Calculated properties

We ran r²SCAN+rVV10 on a surface O atom (bonded to Zn, and to Sn of the adsorbate; 0.7 Å above the adsorbate-free surface's top heavy atom) beside the adsorbed product of the step O-SnMe(NMe2)2* + H2O → O-SnMe(NMe2)(OH)* + HNMe2 (earlier: SnMe(NMe2)3 binds at O-H and loses NMe2 as HNMe2) on (0001) face of wurtzite-structure ZnO after hydroxylation, carrying 5.6 OH bridges per nm² (adsorbate coverage of 0.92 per nm²) (remark: the slab has an unscreened polarization field; the product may have lower forms) and found that its bond length d(O-Zn) is 1.90 Å and its O–Sn bond length to the adsorbate is 1.96 Å.